r²SCAN gives the (2 1 1) surface plane of L12 Pd$_3$Co a WF of 4.71 eV.

Boltzmann equation in r2SCAN, with Hg's mass set to 65.4 predicts that HgBeTe2 in I-42d (temperature: 300, mass of: Hg, mass: 65.4) has an off-diagonal share of the phonon thermal conductivity at 300 K from r2SCAN Boltzmann transport with one atomic species assigned a different mass of 3.08 %, a r2SCAN BTE 4ph share of heat-carrying phonon scattering at T = 300 K with mass substitution on one element of 20.8 %, a κ-weighted median phonon MFP at 300 K with mass substitution on one element (Boltzmann transport, r2SCAN meta-GGA) of 74.1 nm, a lattice thermal conductivity along the a axis at 300 K from the Boltzmann transport equation in r2SCAN with the atomic mass of one element changed of 3.52 W/m-K, a r2SCAN lattice thermal conductivity κ$_{lat}$ in the b direction at 300 K from the Boltzmann transport equation with one element's mass altered of 3.52 W/m-K and a r²SCAN Boltzmann transport lattice thermal conductivity κ$_{lat}$ along c at 300 K with an artificial mass for one element of 2.96 W/m-K.